Simulation summary

r2SCAN+U run on ZnVSF5 (P-1) finished: bulk modulus = 14 GPa
DFT (r2SCAN) run on Ni7CuZn4 (P-1) finished: electrons per atom (filled shells, Ni 3d) = 9.0, band centre from the Fermi level (filled shells, Ni 3d) = -1.71 eV, electrons per atom (filled shells, Cu 3d) = 9.7, band centre from the Fermi level (filled shells, Cu 3d) = -3.17 eV, electrons per atom (filled shells, Zn 3d) = 10, band centre from the Fermi level (filled shells, Zn 3d) = -7.55 eV